First-principles data

Calculations on HCl adsorbed on Si-terminated PtSi(011) (axes b < a < c) precovered with 10.1 Si per nm² (1.58 nm² of surface per periodic cell) with rev-vdW-DF2 yield a d(Cl–H) in the adsorbate of 1.35 Å.

With rev-vdW-DF2, we obtain for HCl adsorbed on the Mo(321) surface precovered with 7.2 × 10^14 Cl atoms/cm² (1.11 nm² of surface per periodic cell) a d(Cl–H) in the adsorbate of 1.30 Å.